First-principles data

## aqueous cleavage of the Zn-O bond of Zn(OH)(H2O)2-OZn(OH)(H2O)2 (a cluster model of an oxide of In, Ga, Zn or Sn, such as IGZO or ITO) by HO2⁻ (keeping its O-O bond), extra explicit waters: 3, etchant: 1 M, path: new group binds to the metal first
r2SCAN-D4/SMD//B3LYP-D4 results
remark: this method missed its lab check; the metal has fewer neighbors than in many solids, so may react far more easily than its film; the metal may hold too few waters; ωB97M-V's barriers on metals are below measured ones; forms with a further bridge, which can be much lower, were left out
Gibbs energy barrier at 25 °C (largest rise from the reactants or any minimum reached first): 23.0 kJ/mol
log10 of the Eyring rate per bond in s⁻¹ (25 °C, 1 mol/L of etchant): 8.8

## Si–N bond cleavage by F⁻ in the silicon nitride cluster model Si(NHSiH3)2(NH2)-NHSiH3 in aqueous solution, 3 additional explicit H₂O, etchant at 1 mol L⁻¹, associative reaction path
PBE0-D3(BJ)/SMD//B3LYP-D4 results
remark: this method missed its lab check; ωB97M-V's Si-N barriers are far below those from measured etch rates
Gibbs energy barrier at 25 °C (largest rise from the reactants or any minimum reached first): 83.0 kJ/mol
log10 of the Eyring rate per bond in s⁻¹ (25 °C, 1 mol/L of etchant): -1.7

## OH⁻ attack on a SiH3-GeH3 cluster representing SiGe with Si–Ge bond rupture in aqueous medium, 3 additional explicit H₂O, etchant at 1 mol L⁻¹, associative reaction path
DLPNO-CCSD(T)/CBS//B3LYP-D4 plus ωB97M-V/SMD solvation results
remark: this method missed its lab check; ωB97M-V's barriers for Ge and SiGe are far above those from measured etch rates
Gibbs energy barrier at 25 °C (largest rise from the reactants or any minimum reached first): 58.2 kJ/mol
log10 of the Eyring rate per bond in s⁻¹ (25 °C, 1 mol/L of etchant): 2.6

## Si-O bond breaking by H2O, with assistance from H2SO4, in the water-solvated Si(OSiH3)(OH)2-OSiH3 cluster model of SiO2, reactants plus 3 explicit H2O, preformed etchant complex conc. 1 M, associative mechanism
LC-ωPBE-D3(BJ)/SMD//B3LYP-D4 results
remark: this method missed its lab check
Gibbs energy barrier at 25 °C (largest rise from the reactants or any minimum reached first): 72.4 kJ/mol
log10 of the Eyring rate per bond in s⁻¹ (25 °C, 1 mol/L of preassociated etchant): 0.1